We ran PBE on In8TeSeS6 (Cm, No. 8) (biaxially strained by -0.5% in the (010) plane) and found that its longest distance from Se to its first shell of neighbours is 2.687 Å.

When Nb2WMoSe8 (Pmm2, No. 25) (biaxially strained by -0.5% in the (010) plane) is calculated with r2SCAN+D3(BJ), the longest distance from Se to its first shell of neighbours is 2.599 Å.

When Ge3SSeTe (P3m1, No. 156) (-2.25% (11-20) biaxial strain, out-of-plane dimension fixed) is calculated with PBE (remark: doubtful), the longest distance from Se to its first shell of neighbours is 3.046 Å.

When Cd8SSeTe6 (Pmm2, No. 25) (biaxially strained by +1% in the (100) plane) is calculated with PBE, the longest distance from Se to its first shell of neighbours is 2.720 Å and the strain normal to the (100) plane is -0.843 %.

We ran PBE+D3(BJ) on ZrPtS2Se2 (C2/m, No. 12) (biaxially strained by +1% in the (100) plane) and found that its longest distance from Se to its first shell of neighbours is 2.694 Å and its strain normal to the (100) plane is -1.218 %.

When Cu2FeSnSe4 (Fmm2, No. 42) (biaxially strained by -2.4% in the (100) plane) is calculated with PBE, the longest distance from Se to its first shell of neighbours is 2.668 Å and the strain normal to the (100) plane is 2.132 %.

We ran r2SCAN on InGaAl2Se6 (Cm) (+1.2% biaxial strain in the (001) plane) and found that its longest distance from Se to its first shell of neighbours is 2.691 Å and its strain normal to the (001) plane is -0.402 %.

When BeZnSeTe (Pmm2, No. 25) (biaxially strained by +3.6% in the (100) plane) is calculated with PBE+D3(BJ), the longest distance from Se to its first shell of neighbours is 2.460 Å and the strain normal to the (100) plane is -0.648 %.

We ran PBEsol on Cu3TaSe2S2 (Cmm2, No. 35) (biaxially strained by +2% in the (001) plane) and found that its longest distance from Se to its first shell of neighbours is 2.485 Å and its strain normal to the (001) plane is -0.613 %.

We ran r2SCAN on TaNSe (P2_1/c, No. 14) ([010] axis strained uniaxially by +1.6%) and found that its longest distance from Se to its first shell of neighbours is 3.415 Å.

When β-Ga2Se3 (Cc, No. 9) (biaxially strained by -2.25% in the (001) plane) is calculated with PBEsol, the longest distance from Se to its first shell of neighbours is 2.469 Å and the strain normal to the (001) plane is 0.733 %.

When WMoSe2Te2 (P2_1/m, No. 11) (biaxially strained by -0.8% in the (001) plane) is calculated with PBE+D3(BJ), the longest distance from Se to its first shell of neighbours is 2.656 Å and the strain normal to the (001) plane is 1.044 %.